Simulation summary

r²SCAN+U+rVV10 run on RbMgVCl₆ in C2, #5 finished: mean Bader charge on rubidium atoms = 0.89 e, mean Bader charge on magnesium atoms = 1.74 e, mean Bader charge on vanadium atoms = 1.80 e, mean Bader charge on chlorine atoms = -0.74 e
DFT (r2SCAN) run on TlLuP2S6 in P21 finished: mean Bader charge on thallium atoms = 0.69 e, mean Bader charge on lutetium atoms = 2.02 e, mean Bader charge on phosphorus atoms = 1.39 e, mean Bader charge on sulfur atoms = -0.92 e
DFT (r2SCAN) run on TiPd₄Zn₅ in P4/mmm, #123 finished: mean Bader charge on titanium atoms = 1.10 e, mean Bader charge on palladium atoms = -0.51 e, mean Bader charge on zinc atoms = 0.19 e
DFT (r2SCAN) run on MgPt₉Zn₂ in P4/mmm, #123 finished: mean Bader charge on magnesium atoms = 1.67 e, mean Bader charge on platinum atoms = -0.36 e, mean Bader charge on zinc atoms = 0.81 e
DFT (r2SCAN) run on ScRuCu₂ in P4/mmm, #123 finished: mean Bader charge on scandium atoms = 1.52 e, mean Bader charge on ruthenium atoms = -0.80 e, mean Bader charge on copper atoms = -0.36 e
r²SCAN+U+rVV10 run on Na₂CuHgCl₆ in P1, #1 finished: mean Bader charge on sodium atoms = 0.88 e, mean Bader charge on copper atoms = 1.01 e, mean Bader charge on mercury atoms = 0.92 e, mean Bader charge on chlorine atoms = -0.62 e
DFT (r2SCAN) run on Y₄In₂O in P2₁/m, #11 finished: mean Bader charge on yttrium atoms = 1.53 e, mean Bader charge on indium atoms = -2.31 e, mean Bader charge on oxygen atoms = -1.49 e
r²SCAN+rVV10 run on KTl2LaCl6 in P21/c finished: mean Bader charge on potassium atoms = 0.86 e, mean Bader charge on thallium atoms = 0.76 e, mean Bader charge on lanthanum atoms = 2.11 e, mean Bader charge on chlorine atoms = -0.75 e
r²SCAN+U run on K₃FeF₆ in Fm3̄m, #225 finished: mean Bader charge on potassium atoms = 0.91 e, mean Bader charge on iron atoms = 2.13 e, mean Bader charge on fluorine atoms = -0.81 e
r²SCAN+U run on Sr4Fe6O13 in Iba2 finished: mean Bader charge on strontium atoms = 1.61 e, mean Bader charge on iron atoms = 1.83 e, mean Bader charge on oxygen atoms = -1.34 e
r²SCAN+rVV10 run on Tl₈I₄Br₃F in C2/m, #12 finished: mean Bader charge on thallium atoms = 0.64 e, mean Bader charge on iodine atoms = -0.58 e, mean Bader charge on bromine atoms = -0.66 e, mean Bader charge on fluorine atoms = -0.83 e
DFT (r2SCAN) run on CuMnSeS in R3m, #160 finished: mean Bader charge on copper atoms = 0.53 e, mean Bader charge on manganese atoms = 1.20 e, mean Bader charge on selenium atoms = -0.66 e, mean Bader charge on sulfur atoms = -1.08 e
DFT (r2SCAN) run on Y11Ir4Zn9 in Cmmm finished: mean Bader charge on yttrium atoms = 1.54 e, mean Bader charge on iridium atoms = -1.95 e, mean Bader charge on zinc atoms = -1.02 e
r²SCAN+rVV10 run on KCuInCl₅ in C2/c, #15 finished: mean Bader charge on potassium atoms = 0.87 e, mean Bader charge on copper atoms = 0.70 e, mean Bader charge on indium atoms = 1.71 e, mean Bader charge on chlorine atoms = -0.66 e
r²SCAN+rVV10 run on IST in I4/mmm, #139 finished: mean Bader charge on indium atoms = 0.63 e, mean Bader charge on antimony atoms = -0.52 e, mean Bader charge on tellurium atoms = -0.68 e
DFT (r2SCAN) run on Sc₆SbAs₅ in C2/m, #12 finished: mean Bader charge on scandium atoms = 1.66 e, mean Bader charge on antimony atoms = -1.49 e, mean Bader charge on arsenic atoms = -1.69 e
r²SCAN+rVV10 run on RbCmSe2 in R-3m finished: mean Bader charge on rubidium atoms = 0.79 e, average Bader charge of Cm = 1.79 e, mean Bader charge on selenium atoms = -1.29 e
DFT (r2SCAN) run on Y₃Ni₂Ir₇ in R3̄m, #166 finished: mean Bader charge on yttrium atoms = 1.79 e, mean Bader charge on nickel atoms = 0.02 e, mean Bader charge on iridium atoms = -0.77 e
DFT (r2SCAN) run on Zr2TiNi4As4 in Pm finished: mean Bader charge on zirconium atoms = 1.60 e, mean Bader charge on titanium atoms = 1.42 e, mean Bader charge on nickel atoms = -0.20 e, mean Bader charge on arsenic atoms = -0.95 e
DFT (r2SCAN) run on Sr₂Pd₃Ga₄Al in P4̄m2, #115 finished: mean Bader charge on strontium atoms = 1.39 e, mean Bader charge on palladium atoms = -1.00 e, mean Bader charge on gallium atoms = -0.20 e, mean Bader charge on aluminum atoms = 1.02 e
DFT (r2SCAN) run on B2 YAl finished: mean Bader charge on yttrium atoms = 1.34 e, mean Bader charge on aluminum atoms = -1.34 e
DFT (r2SCAN) run on CaAg3Al5 in Cmcm finished: mean Bader charge on calcium atoms = 1.45 e, mean Bader charge on silver atoms = -1.99 e, mean Bader charge on aluminum atoms = 0.90 e
DFT (r2SCAN) run on Re₃S₄Cl in P2₁/c, #14 finished: mean Bader charge on rhenium atoms = 1.02 e, mean Bader charge on sulfur atoms = -0.62 e, mean Bader charge on chlorine atoms = -0.56 e
DFT (r2SCAN) run on V₃Mn₂Al₃ in Immm, #71 finished: mean Bader charge on vanadium atoms = 0.35 e, mean Bader charge on manganese atoms = -0.65 e, mean Bader charge on aluminum atoms = 0.08 e
r²SCAN+rVV10 run on Ba₂CdP₂ in Cmc2₁, #36 finished: mean Bader charge on barium atoms = 1.31 e, mean Bader charge on cadmium atoms = 0.37 e, mean Bader charge on phosphorus atoms = -1.50 e
DFT (r2SCAN) run on La₂WO₆ in Pmn2₁, #31 finished: mean Bader charge on lanthanum atoms = 2.22 e, mean Bader charge on tungsten atoms = 3.10 e, mean Bader charge on oxygen atoms = -1.26 e
DFT (r2SCAN) run on ThCu5In in Pnma finished: mean Bader charge on thorium atoms = 1.70 e, mean Bader charge on copper atoms = -0.33 e, mean Bader charge on indium atoms = -0.03 e
r²SCAN+rVV10 run on RbCuThTe3 in Cmcm finished: mean Bader charge on rubidium atoms = 0.80 e, mean Bader charge on copper atoms = 0.16 e, mean Bader charge on thorium atoms = 2.03 e, mean Bader charge on tellurium atoms = -1.00 e
DFT (r2SCAN) run on Sc₈PdCu₂ in C2/m, #12 finished: mean Bader charge on scandium atoms = 1.17 e, mean Bader charge on palladium atoms = -3.39 e, mean Bader charge on copper atoms = -3.00 e
DFT (r2SCAN) run on Ca₂Ag₄Al₅ in Immm, #71 finished: mean Bader charge on calcium atoms = 1.39 e, mean Bader charge on silver atoms = -1.26 e, mean Bader charge on aluminum atoms = 0.45 e
r²SCAN+rVV10 run on C8H11NO2S in P-1 finished: mean Bader charge on carbon atoms = 0.00 e, mean Bader charge on hydrogen atoms = 0.10 e, mean Bader charge on oxygen atoms = -1.40 e, mean Bader charge on nitrogen atoms = -1.46 e, mean Bader charge on sulfur atoms = 3.16 e
DFT (r2SCAN) run on Pd₄Au₃Zn in I4/mmm, #139 finished: mean Bader charge on palladium atoms = -0.04 e, mean Bader charge on gold atoms = -0.16 e, mean Bader charge on zinc atoms = 0.62 e